Simulation summary

(11$\bar{2}$0) hexagonal CuAuY$_2$Si$_2$ surface in P$\bar{6}$m2, #187, film 8.3 angstroms in thickness; HSE12 (remark: doubtful: this k-mesh is coarse for a metal); vacuum work function: 3.75 eV